Simulation summary

[Stillinger-Weber (force field)] Zn4SeTe3 [Cm]: G_Hill = 25.88 GPa, modulus of elasticity (Hill average) = 68.53 GPa, Voigt-Reuss-Hill Poisson ratio ν_VRH = 0.324, aggregate compressional wave velocity V_P = 4.220 km s⁻¹, shear sound speed (polycrystalline) = 2.153 km s⁻¹, Debye temperature from elastic wave velocities = 239.7 K
[SevenNet-0 (machine-learned potential)] La2Pd6B [P-3m1]: G_Hill = 22.09 GPa, modulus of elasticity (Hill average) = 61.81 GPa, elastic tensor component C11 = 128.8 GPa, elastic tensor component C12 = 82.06 GPa, elastic tensor component C13 = 85.78 GPa, elastic tensor component C33 = 158.4 GPa
[PET-OMat-S+D3(BJ) (machine-learned potential)] RbKAuAs [Ama2]: G_Hill = 10.42 GPa, modulus of elasticity (Hill average) = 26.85 GPa, Voigt-Reuss-Hill Poisson ratio ν_VRH = 0.288, aggregate compressional wave velocity V_P = 2.538 km s⁻¹, shear sound speed (polycrystalline) = 1.385 km s⁻¹, Debye temperature from elastic wave velocities = 147.5 K
[SevenNet-0 (machine-learned potential)] CoPtNi4 [Cmmm]: G_Hill = 66.83 GPa, modulus of elasticity (Hill average) = 184.7 GPa, Voigt-Reuss-Hill Poisson ratio ν_VRH = 0.382, aggregate compressional wave velocity V_P = 5.503 km s⁻¹, shear sound speed (polycrystalline) = 2.407 km s⁻¹, Debye temperature from elastic wave velocities = 356.2 K
[EAM (force field)] Pt7Ag4 [C2/m]: G_Hill = 53.98 GPa, modulus of elasticity (Hill average) = 148.7 GPa, Voigt-Reuss-Hill Poisson ratio ν_VRH = 0.377, aggregate compressional wave velocity V_P = 3.925 km s⁻¹, shear sound speed (polycrystalline) = 1.744 km s⁻¹, Debye temperature from elastic wave velocities = 236.1 K
[PET-OMat-S (machine-learned potential)] NbMo2 [I4/mmm]: G_Hill = 86.36 GPa, modulus of elasticity (Hill average) = 229.8 GPa, elastic tensor component C11 = 387.0 GPa, elastic tensor component C12 = 147.9 GPa, elastic tensor component C13 = 148.4 GPa, elastic tensor component C33 = 368.0 GPa
[MACE-MPA-0+D3(BJ) (machine-learned potential)] In8Se5S3 [Cm]: G_Hill = 16.73 GPa, modulus of elasticity (Hill average) = 42.71 GPa, highest zone-center phonon frequency of the computed cell = 285.4 cm^-1, E_mix (ref. InS and InSe, both R-3m) = 5.998 meV/atom, Voigt-Reuss-Hill Poisson ratio ν_VRH = 0.277
[PET-OMAD-S (machine-learned potential)] YTlSeTe [P-6m2]: G_Hill = 20.18 GPa, modulus of elasticity (Hill average) = 51.42 GPa, elastic tensor component C11 = 60.51 GPa, elastic tensor component C12 = 23.71 GPa, elastic tensor component C13 = 26.86 GPa, elastic tensor component C33 = 66.31 GPa
[PET-OMAD-S (machine-learned potential)] WMoAl2 [P4mm]: G_Hill = 80.67 GPa, modulus of elasticity (Hill average) = 210.1 GPa, elastic tensor component C11 = 244.8 GPa, elastic tensor component C12 = 166.9 GPa, elastic tensor component C13 = 135.4 GPa, elastic tensor component C33 = 232.9 GPa
[EAM (force field)] Fe4NiAl3 [Cmmm]: G_Hill = 51.83 GPa, modulus of elasticity (Hill average) = 133.3 GPa, highest zone-center phonon frequency of the computed cell = 347.9 cm^-1, Voigt-Reuss-Hill Poisson ratio ν_VRH = 0.286, aggregate compressional wave velocity V_P = 5.455 km s⁻¹, shear sound speed (polycrystalline) = 2.986 km s⁻¹
[DFT (PBEsol)] KAgRuCl6 [P312]: G_Hill = 5.82 GPa, modulus of elasticity (Hill average) = 15.57 GPa, elastic tensor component C11 = 33.07 GPa, elastic tensor component C12 = 20.04 GPa
[PET-MAD-S 1.6 (machine-learned potential)] Ta8Mo [I4/mmm]: G_Hill = 48.86 GPa, modulus of elasticity (Hill average) = 131.8 GPa, elastic tensor component C11 = 195.2 GPa, elastic tensor component C12 = 119.8 GPa, elastic tensor component C13 = 119.3 GPa, elastic tensor component C33 = 201.9 GPa
[PET-OMat-S (machine-learned potential)] La2FeCoCGe2 [Cm]: G_Hill = 46.19 GPa, modulus of elasticity (Hill average) = 117.2 GPa, Voigt-Reuss-Hill Poisson ratio ν_VRH = 0.268, aggregate compressional wave velocity V_P = 4.537 km s⁻¹, shear sound speed (polycrystalline) = 2.554 km s⁻¹, Debye temperature from elastic wave velocities = 320.3 K
[MACE-MPA-0 (machine-learned potential)] Cs4RuO4 [I4/m] (remark: not the ground state): G_Hill = 6.56 GPa, modulus of elasticity (Hill average) = 17.78 GPa, elastic tensor component C11 = 33.34 GPa, elastic tensor component C12 = 12.38 GPa, elastic tensor component C13 = 13.88 GPa, elastic tensor component C33 = 36.50 GPa
[DFT-LDA] CdHgSSe [P3m1]: G_Hill = 11.62 GPa, modulus of elasticity (Hill average) = 32.84 GPa, elastic tensor component C11 = 77.41 GPa, elastic tensor component C12 = 57.09 GPa, elastic tensor component C13 = 50.88 GPa, elastic tensor component C33 = 95.46 GPa
[DFT (PBEsol)] Rb3K2CuAs2 [R-3m]: G_Hill = 8.73 GPa, modulus of elasticity (Hill average) = 22.59 GPa, elastic tensor component C11 = 35.15 GPa, elastic tensor component C12 = 13.43 GPa, elastic tensor component C13 = 4.78 GPa, elastic tensor component C33 = 48.56 GPa
[PET-MAD-S 1.6 (machine-learned potential)] Sr2MgSn [Fm-3m]: G_Hill = 16.28 GPa, modulus of elasticity (Hill average) = 40.12 GPa, elastic tensor component C11 = 35.29 GPa, elastic tensor component C12 = 19.78 GPa, elastic tensor component C44 = 26.62 GPa, Voigt-Reuss-Hill Poisson ratio ν_VRH = 0.232
[r2SCAN meta-GGA] RbNaCdSe2 [Cccm]: G_Hill = 7.35 GPa, modulus of elasticity (Hill average) = 19.49 GPa, Voigt-Reuss-Hill Poisson ratio ν_VRH = 0.325, aggregate compressional wave velocity V_P = 2.616 km s⁻¹, shear sound speed (polycrystalline) = 1.331 km s⁻¹, Debye temperature from elastic wave velocities = 142.4 K
[rVV10] Mn2SnS6 [C2/m]: G_Hill = 21.12 GPa, modulus of elasticity (Hill average) = 53.42 GPa, largest single-site spin moment (m_max) = 2.864 Bohr magnetons, Voigt-Reuss-Hill Poisson ratio ν_VRH = 0.265
[MACE-MPA-0 (machine-learned potential)] Zr8AlIn3 [Imm2]: G_Hill = 48.80 GPa, modulus of elasticity (Hill average) = 126.2 GPa, highest zone-center phonon frequency of the computed cell = 263.9 cm^-1, E_mix (ref. Zr2In and Zr2Al, both P63/mmc) = 5.018 meV/atom, Voigt-Reuss-Hill Poisson ratio ν_VRH = 0.292, aggregate compressional wave velocity V_P = 4.888 km s⁻¹
[PET-MAD-S 1.6 (machine-learned potential)] YAu2Ga2 [P4/nmm]: G_Hill = 30.21 GPa, modulus of elasticity (Hill average) = 82.76 GPa, elastic tensor component C11 = 137.0 GPa, elastic tensor component C12 = 73.00 GPa, elastic tensor component C13 = 99.03 GPa, elastic tensor component C33 = 150.6 GPa
[DFT-LDA] Ca3Ag3AsP2 [P-6]: G_Hill = 49.15 GPa, modulus of elasticity (Hill average) = 123.1 GPa, highest zone-center phonon frequency of the computed cell = 272.6 cm^-1, E_mix (ref. CaAgAs and CaAgP, both P-62m) = 2.671 meV/atom, Voigt-Reuss-Hill Poisson ratio ν_VRH = 0.252, aggregate compressional wave velocity V_P = 5.139 km s⁻¹
[PET-OMat-S (machine-learned potential)] Ti2Nb2CN3 [P4mm]: G_Hill = 145.1 GPa, modulus of elasticity (Hill average) = 370.0 GPa, elastic tensor component C11 = 457.1 GPa, elastic tensor component C12 = 226.0 GPa, elastic tensor component C13 = 140.7 GPa, elastic tensor component C33 = 543.0 GPa
[PET-OMat-S (machine-learned potential)] Fe4GaAl3 [Pmmm]: G_Hill = 66.84 GPa, modulus of elasticity (Hill average) = 176.7 GPa, Voigt-Reuss-Hill Poisson ratio ν_VRH = 0.322